Simulation summary

Within r2SCAN+rVV10 with HSE06 band edges, orthorhombic Nb2B3(010) on cubic SrTiO3(110) (remark: this method failed a lab check: a barrier's change between two metals on one substrate) is found to have an electron barrier of 0.14 eV and a hole barrier of 3.20 eV.
Sb deposited on AlAs(110) was studied in r2SCAN with HSE06 band edges (remark: this method failed a lab check: a barrier's change between two contacts on one III–V crystal; this method failed a lab check: a barrier's change between two nitrides or other such compounds on Si or Ge), where its electron barrier equals 0.83 eV and its hole barrier equals 1.16 eV.
tetragonal SrGa4(101) on orthorhombic Al4CO4(010) was studied in r2SCAN+rVV10 with HSE06 band edges (remark: this method failed a lab check: a barrier's change between two metals on one substrate), where its electron barrier equals 1.45 eV and its hole barrier equals 3.76 eV.
Within r2SCAN with hybrid band edges, an a-P0.7Sc0.3O2.2 gate dielectric on GaN (remark: a learned potential made the glass; this method failed a lab check: barrier for electrons) is found to have an electron barrier of 4.62 eV.
tetragonal Sn(100) on cubic TbNiSb(110) was studied in r2SCAN+rVV10 with HSE06 band edges (remark: this method failed a lab check: a barrier's change between two metals on one substrate; 4f levels left out), where its electron barrier equals 0.32 eV and its hole barrier equals 0.13 eV.
Within r2SCAN with HSE06 band edges, TiS on 6H-SiC(0001) (remark: this method failed its lab check) is found to have an electron barrier of -0.12 eV and a hole barrier of 3.03 eV.
YZn on ZnO(0001) was studied in r2SCAN with HSE06 band edges (remark: this method failed its lab check), where its electron barrier equals -0.20 eV and its hole barrier equals 2.70 eV.
Nb on O-terminated diamond(111) was studied in r2SCAN with HSE06 band edges (remark: this method failed its lab check), where its electron barrier equals 3.34 eV and its hole barrier equals 1.95 eV.
Within r2SCAN+rVV10 with HSE06 band edges, Pm-3m HoTl(100) on P42/mbc PdSe(001) (remark: this method failed a lab check: a barrier's change between two metals on one substrate; 4f levels left out) is found to have an electron barrier of 0.09 eV and a hole barrier of 0.82 eV.
Within r2SCAN+rVV10 with HSE06 band edges, P63/mmc Pm(0001) on Pnma LaLuO3(111) (remark: this method failed a lab check: a barrier's change between two metals on one substrate; 4f levels left out) is found to have an electron barrier of 2.09 eV and a hole barrier of 4.47 eV.
Within r2SCAN+rVV10 with HSE06 band edges, Pd(111) on Ca-ended CaSnO3(010) (orthorhombic perovskite structure) is found to have an electron barrier of 1.17 eV.
Ru2Si deposited on 3C-SiC(001) was studied in r2SCAN with HSE06 band edges (remark: this method failed its lab check), where its electron barrier equals 0.66 eV and its hole barrier equals 1.57 eV.
Within r2SCAN with HSE06 band edges, VGe2 on ZnO(0001) (remark: this method failed its lab check) is found to have an electron barrier of -0.51 eV and a hole barrier of 3.01 eV.
Within r2SCAN+rVV10 with HSE06 band edges, P63/mmc Ti2AlN(0001) on F-43m InP(110) (remark: this method failed a lab check: a barrier's change between two metals on one substrate) is found to have an electron barrier of 0.02 eV and a hole barrier of 1.36 eV.
Within r2SCAN with hybrid band edges, an a-Si0.7Nd0.3O1.85 gate dielectric on GaN (remark: a learned potential made the glass; this method failed a lab check: barrier for electrons; 4f levels left out) is found to have an electron barrier of 3.323 eV.
Within r2SCAN+rVV10 with HSE06 band edges, I4/mcm Ta2Si(101) on P2/c InTaO4(010) (remark: this method failed a lab check: a barrier's change between two metals on one substrate) is found to have an electron barrier of 1.09 eV and a hole barrier of 4.27 eV.
Within r2SCAN with HSE06 band edges, YNi deposited on SiGe(001) (remark: this method failed its lab check) is found to have an electron barrier of 0.54 eV and a hole barrier of 0.50 eV.
PdSe2 monolayer/Nb(100) was studied in r2SCAN+rVV10 with HSE06 band edges (remark: the sheet didn't stay whole; this method failed a lab check: a barrier's change between two contacts, against spectra), where its electron barrier equals 1.259 eV and its hole barrier equals 0.986 eV.
Within r2SCAN+rVV10 with HSE06 band edges, the Cd(0001)/LiTaO3(10−10) (lithium niobate type) interface is found to have an electron barrier of 0.79 eV.
CuGa2 deposited on β-Ga2O3(100) was studied in r2SCAN with HSE06 band edges (remark: this method failed its lab check), where its electron barrier equals 0.34 eV and its hole barrier equals 3.84 eV.
VN on 3C-SiC(001) was studied in r2SCAN with HSE06 band edges (remark: this method failed its lab check), where its electron barrier equals 0.48 eV and its hole barrier equals 1.74 eV.
Within r2SCAN+rVV10 with HSE06 band edges, fcc Pd(111) on rhombohedral Ga7Te10(01-12) (remark: this method failed a lab check: a barrier's change between two metals on one substrate) is found to have an electron barrier of 0.89 eV and a hole barrier of 0.59 eV.
the Co(0001)/ZnO(10−10) (wurtzite type) interface was studied in r2SCAN+rVV10 with HSE06 band edges, where its electron barrier equals 0.22 eV.
Within r2SCAN with HSE06 band edges, Ag3Sn on SiGe(001) (remark: this method failed its lab check) is found to have an electron barrier of 0.74 eV and a hole barrier of 0.29 eV.
orthorhombic Nb3B4(001) on trigonal La2O3(0001) was studied in r2SCAN+rVV10 with HSE06 band edges (remark: this method failed a lab check: a barrier's change between two metals on one substrate), where its electron barrier equals 1.34 eV and its hole barrier equals 3.93 eV.
Within r2SCAN with HSE06 band edges, GdB2 deposited on GaN(10-10) (remark: this method failed its lab check; 4f levels left out) is found to have an electron barrier of 0.85 eV and a hole barrier of 2.30 eV.
Within r2SCAN with HSE06 band edges, TaAl3 deposited on GaAs(001) (remark: this method failed its lab check) is found to have an electron barrier of 0.30 eV and a hole barrier of 0.92 eV.
Within r2SCAN+rVV10 with HSE06 band edges, orthorhombic PtSi(101) on monoclinic MgWO4(010) (remark: this method failed a lab check: a barrier's change between two metals on one substrate) is found to have an electron barrier of 0.67 eV and a hole barrier of 4.14 eV.
Within r2SCAN with HSE06 band edges, MoSi2 deposited on Si(111), with interfacial Hf (remark: this method failed its lab check) is found to have an electron barrier of 0.61 eV and a hole barrier of 0.51 eV.
ScNi2Ga deposited on CdTe(110) was studied in r2SCAN with HSE06 band edges (remark: this method failed its lab check), where its electron barrier equals -0.32 eV and its hole barrier equals 1.56 eV.
Within r2SCAN with HSE06 band edges, LaC2 deposited on GaN(0001) (remark: this method failed its lab check) is found to have an electron barrier of 0.82 eV and a hole barrier of 2.34 eV.
the Pd(001)/Mg-terminated KMgF3(001) (cubic perovskite type) interface was studied in r2SCAN+rVV10 with HSE06 band edges, where its electron barrier equals 4.98 eV.